DFT results

r²SCAN predicts that LaYCo2Si4 (Pm, no. 6) has an electron occupation of the 5d subshell per lanthanum atom of 2.5, an occupied La 5d band center relative to the Fermi level of -2.86 eV, an electron occupation of the 4f subshell per lanthanum atom of 0.2, an occupied La 4f band center relative to the Fermi level of -1.98 eV, an electron occupation of the 4d subshell per yttrium atom of 2.2 and an occupied Y 4d band center relative to the Fermi level of -2.79 eV.
r²SCAN gives G-phase Hf6Ni16Ge7 an electron occupation of the 4p subshell per germanium atom of 3.3 and an occupied Ge 4p band center relative to the Fermi level of -4.52 eV.
r²SCAN predicts that Ca2Ag3Zn (Cm, no. 8) has an electron occupation of the 4d subshell per silver atom of 9.9, an occupied Ag 4d band center relative to the Fermi level of -5.09 eV, an electron occupation of the 3d subshell per zinc atom of 10 and an occupied Zn 3d band center relative to the Fermi level of -7.51 eV.
r²SCAN+U gives Cs4Np3Si4O17 (C2/m, no. 12) an electron occupation of the 3p subshell per silicon atom of 0.9, a barycentre of the filled part of the Si 3p band referenced to the valence band edge E_v of -5.06 eV, an electron occupation of the 2p subshell per oxygen atom of 4.9 and a barycentre of the filled part of the O 2p band referenced to the valence band edge E_v of -3.33 eV.